Within r2SCAN+rVV10//rev-vdW-DF2, MoCp(CO)2(NO) adsorbed on Mo(110) precovered with 9.1 NH per nm² (supercell area of 1.75 nm²) (remark: the same calculation in rev-vdW-DF2 missed its lab check on clean surfaces; an adsorbed state may be short-lived; it may split as it lands) is found to have a change in adsorption energy from the clean surface (positive if weaker) of 0.84 eV.